Ba3Cu2In9 in Immm | r²SCAN | optical absorption per unit volume of a small spherical particle in water between 400 and 700 nm: 15 μm²/μm³ | optical absorption per unit volume of a small spherical particle in water between 700 and 1350 nm: 4.6 μm²/μm³